We ran r2SCAN+rVV10 shifted to the HSE06 gap on Mg2KRb2Cl7 (I4/mmm) and found that its onset of direct absorption at 1 per μm is 6.55 eV, its calculated onset above band gap is 0.38 eV, its onset of direct absorption at 10 per μm is 7.27 eV, its direct absorption at 589 nm is 0.00 per μm and its efficiency of an ideal solar cell 0.5 μm thick by direct absorption is 0.0 %.